Simulation summary

[r2SCAN meta-GGA] SrNiCuZn (R3m), Al substituting for Zn, 1 in 8: cell parameter a = 4.189 angstrom, c lattice constant = 15.73 angstrom, average distance from the impurity site to the 6 nearest atoms = 2.438 angstrom, volume change per atom = 0.280 %
[r2SCAN meta-GGA] NaCuMnSe2 (Cm), Br substituting for Se (next to 1 Cu and 3 Mn), 1 in 12 (remark: doubtful: the result may have an error that comes from the set-up or the analysis): average distance from the impurity site to the 4 nearest atoms = 2.864 angstrom